First-principles data

Task: estimate the RPBE//rev-vdW-DF2 result for the reaction BH2N(C(CH3)(NCH(CH3)2))(CH(CH3)2)* → BHN(C(CH3)(NCH(CH3)2))(CH(CH3)2)* + H* on Cu(111) (remark: not checked against measurements).
Answer: ΔE$_r$ (each adsorbed species calculated separately) 0.17 eV

Q: What does r2SCAN+rVV10//rev-vdW-DF2 give for the surface reaction Ta(N(CH$_3$)$_2$)5(ads) → Ta(N(CH$_3$)$_2$)4(ads) + N(CH$_3$)$_2$(ads) on TaSi$_2$(10$\bar{1}$2) with Si termination (remark: this method puts whole depositions too far uphill)?
A: The ΔE$_r$ (each adsorbed species calculated separately) is -2.38 eV.

Task: estimate the r2SCAN+rVV10 result for the reaction Ga (adatom) + Ge (top layer) → Ga (top layer) + Ge (adatom) (an adatom's exchange into the top layer) on clean Si(001)-2×1, with its top layer of Ge (2.36 nm² cell) (remark: not checked against measurements).
Answer: reaction energy 0.27 eV

Q: What does r2SCAN+rVV10//rev-vdW-DF2 give for RhH(CO)$_4$(ads) → RhH(CO)$_3$(ads) + CO(ads) on Rh(111) (remark: this method puts whole depositions too far uphill; a bond is so stretched that an adsorbate may be little more than its pieces; the slab's lower magnetic state isn't used)?
A: The ΔE$_r$ (each adsorbed species calculated separately) is -1.15 eV.

Q: What does rev-vdW-DF2 on r2SCAN+rVV10 geometries give for the reaction Si-O + H2S → Si-SH + H-O of one molecule with one Si-O bond in amorphous SiO2 (at one 1.64 Å bond picked for a low transition state, with the attacked Si bonded to 4 O, and the leaving O to 2 Si at an angle of 128° to the bond) (remark: the same calculation in r2SCAN+rVV10 missed its lab check on reaction energies; a learned potential made the glass)?
A: The energy change on reaction, starting from the free gas and the gas-free glass (negative when favoured) is 0.26 eV.

Task: estimate the r2SCAN+rVV10//rev-vdW-DF2 result for the elementary step cyclo[CCCCHCH]_ads → CCHCHCC_ads at the Al/Ir-terminated IrAl(110) surface (remark: not checked against measurements).
Answer: ΔE$_r$ (each adsorbed species calculated separately) -0.89 eV

Task: estimate the HSE06-D3(BJ)//r2SCAN+rVV10 result for the etch step *OH + *OH → *O + H2O(g) (H2O forming from OH and a neighbouring OH; once the site has reacted with 2 HCl) on amorphous HfO$_2$ at zero adsorbate coverage (surface unit cell of 1.19 nm²) (remark: not checked against measurements; one patch of a glass that a learned potential made; other bonds change too; the initial surface may have a lower form).
Answer: energy change of the step to separated products, at the best site found 1.25 eV

Task: estimate the RPBE//r2SCAN+rVV10 result for the reaction Hthd → C11H19O2* + H* (by C-H scission; Hthd = 2,2,6,6-tetramethyl-3,5-heptanedione (enol)) on clean (110) facet of Mo (1.54 nm² surface unit cell) (remark: not checked against measurements).
Answer: energy of the adsorbed products relative to the separated reactants, with surface annealing 0.04 eV

Q: What does optB88-vdW//rev-vdW-DF2 give for SiH$_2$F$_2$* → SiHF$_2$* + H* on the Si-terminated NbSi$_2$(10$\bar{1}$2) surface (remark: not checked against measurements)?
A: The ΔE$_r$ (each adsorbed species calculated separately) is -0.31 eV.

Q: What does HSE06-D3(BJ)//r2SCAN+rVV10 give for the reaction [C2H5O]* + MoO2Cl2 → Cl* + [C2H5O]MoO2Cl at a full inhibitor layer of ethanol (bound by EtOH + OH* → C2H5O* + H2O; 4.5 per nm²), less one molecule per cell, on hydroxylated monoclinic ZrO$_2$ ($\bar{1}$11) surface with a bridging OH density of 4.5 nm⁻² (1.33 nm² surface unit cell) (remark: not checked against measurements)?
A: The overall reaction energy, separated reactants to separated products is -0.33 eV.

Task: estimate the HSE06-D3(BJ)//r2SCAN+rVV10 result for the reaction AsH2* + H* → AsH* + H2(g) (elimination from an adsorbed fragment; the group's H leaves with the other site's H, and its As atom bonds to that site) at two neighbouring atoms of a step's edge (Si-AsH2 and Si-H) on Si(001)-(2×1):H surface with SB steps of the nonrebonded type, bare only at the reaction site (surface cell area 4.73 nm²) (remark: not checked against measurements).
Answer: reaction energy with products at infinite separation 0.95 eV, ΔE$_{rxn}$ (adsorbed products, before desorption) 0.87 eV and E$_{des}$ (product) 0.08 eV

Q: What does rev-vdW-DF2 give for the reaction CHNC(CH3)NC* → CNC(CH3)NC* + H* on Co/Si-terminated CoSi(100) (remark: not checked against measurements)?
A: The ΔE$_r$ (each adsorbed species calculated separately) is 0.40 eV.

Q: What does r2SCAN+rVV10//rev-vdW-DF2 give for the reaction TiCpCl* → TiCl* + (Cp)* on Si-terminated C49-TiSi2(021) (axes a < c < b) (remark: this method puts whole depositions too far uphill; the surface itself rearranges)?
A: The ΔE$_r$ (each adsorbed species calculated separately) is 1.10 eV.

Task: estimate the HSE06-D3(BJ)//r2SCAN+rVV10 result for the reaction Hf(NEtMe)4 → Hf(NEtMe)3* + NEtMe* (dissociative adsorption) on bare β-Si$_3$N$_4$(0001) (surface cell area 1.50 nm²) (remark: not checked against measurements; other bonds change too).
Answer: reaction energy from separated reactants to product -6.48 eV

Task: estimate the RPBE//rev-vdW-DF2 result for H–I bond cleavage in adsorbed HI, leaving H* and I*, on CoAl(110) with mixed Al/Co termination (remark: not checked against measurements).
Answer: ΔE$_r$ (each adsorbed species calculated separately) -2.12 eV

Q: What does rev-vdW-DF2//r2SCAN+rVV10 give for the reaction MoCl5 → MoCl4* + Cl* at a full inhibitor layer of HCOOH (bound by HCOOH + OH* → CHO2* + H2O; 4.5 per nm²), less one molecule per cell, on a-Al$_2$O$_3$ with an OH site density of 7.2 sites/nm² (1.11 nm² surface unit cell) (remark: not checked against measurements; one patch of a glass that a learned potential made; the slab has a lower form)?
A: The reaction energy to the adsorbed products, relative to the separated reactants is 0.55 eV.

Q: What does RPBE//rev-vdW-DF2 give for CH$_3$CCHC(CH$_3$)O* dissociation to CH$_3$CCH* + CH$_3$CO* on CoSi$_2$(111)-Si (remark: not checked against measurements)?
A: The ΔE$_r$ (each adsorbed species calculated separately) is -0.24 eV.

Q: What does r2SCAN+rVV10//rev-vdW-DF2 give for the conversion of surface-bound AlH$_3$F and WOF$_3$ into surface-bound WHOF$_3$ and AlH$_2$F on W(110) (remark: this method puts whole depositions too far uphill)?
A: The ΔE$_r$ (each adsorbed species calculated separately) is 0.74 eV.

Q: What does rev-vdW-DF2//r2SCAN+rVV10 give for the reaction Ru(tmm)(CO)3 → Ru(tmm)(CO)2* + CO* (Ru(tmm)(CO)3 = tricarbonyl(trimethylenemethane)ruthenium) at a full inhibitor layer of bis(dimethylamino)dimethylsilane (bound by SiMe2(NMe2)2 → SiC6H17N2* + ½ H2; 1.9 per nm²), less one molecule per cell, on bare Ru(0001) (1.57 nm² cell) (remark: not checked against measurements)?
A: The reaction energy to the adsorbed products, relative to the separated reactants is -2.90 eV.

Task: estimate the r2SCAN+rVV10//rev-vdW-DF2 result for the reaction Ir(C2H4)* → Ir* + C2H4* on Ir(111) (remark: this method puts whole depositions too far uphill).
Answer: ΔE$_r$ (each adsorbed species calculated separately) 0.74 eV

Task: estimate the HSE06-D3(BJ)//r2SCAN+rVV10 result for the etch step (*C)3SiH + F(g) → (*C)3Si• + HF(g) (F• taking H) on H/4H-SiC(0001) at a coverage of one H on every surface Si site (0.98 nm² supercell) (remark: not checked against measurements; on the hexagonally stacked one of this polytype's two terraces).
Answer: overall reaction energy (isolated reactants to isolated products) -1.96 eV, energy of the adsorbed products relative to the separated reactants -2.16 eV and energy required to desorb the volatile reaction product 0.20 eV

Task: estimate the RPBE//rev-vdW-DF2 result for RuCl$_2$* → RuCl* + Cl* on the Al-terminated RuAl(100) surface (remark: this method puts whole depositions too far uphill).
Answer: ΔE$_r$ (each adsorbed species calculated separately) -0.80 eV

Q: What does optB88-vdW//rev-vdW-DF2 give for AlCl* dissociation to Al* and Cl* on the Co(0001) surface (remark: this method puts whole depositions too far uphill)?
A: The ΔE$_r$ (each adsorbed species calculated separately) is 0.48 eV.

Q: What does rev-vdW-DF2 give for H* + WBr$_2$* → HBr* + WBr* on Si-terminated tetragonal WSi$_2$(112) (remark: this method puts whole depositions too far uphill)?
A: The ΔE$_r$ (each adsorbed species calculated separately) is 1.59 eV.